First-principles data

Task: estimate the PBE barriers and bonds in kinetic Monte Carlo result for Au on the Pd(100) seed (+2% strain, 0.01 ML/s deposition at 300 K).
Answer: log10(island count per cm2) 12.85 and relative exposed seed area (1 ML deposited) 2.98 %

Task: estimate the PBE barriers and bonds in kinetic Monte Carlo result for homoepitaxial growth of Pd on Pd(100) at 350 K with a flux of 0.003 ML s⁻¹.
Answer: log10(island count per cm2) 12.64 and relative exposed seed area (1 ML deposited) 15.4 %